First-principles data

According to r2SCAN+rVV10, the reaction P=O + NH3 → P(NH2)-OH of one molecule with one P=O bond in Si₂₈B₆P₄O₇₅ model of BPSG with three B and two P for every 14 Si (at one 1.46 Å bond picked for a low product, with the attacked P bonded to 4 O, and the double bond's O to 1 P, with the molecule beside it, before it reacts) (remark: the glass is a bond-switching model; other bonds change too) has a Bader charge of the attacked P of 3.78 e, a Bader charge of the double bond's O of -1.48 e, a Bader charge of the molecule's N of -1.42 e and a Bader charge of the transferred H of 0.51 e.

At the r2SCAN+rVV10 level, the reaction P=O + NH3 → P(NH2)-OH of one molecule with one P=O bond in phosphorus-doped oxide (PSG) with 1 P per 8 Si (Si₃₂P₄O₇₄ cell) (at one 1.46 Å bond picked as typical, with the attacked P bonded to O at 1.46, O at 1.55, O at 1.57 and O at 1.58 Å, and the double bond's O to 1 P, before the molecule comes) (remark: the glass is a bond-switching model) shows a Bader charge of the attacked P of 3.76 e and a Bader charge of the double bond's O of -1.48 e.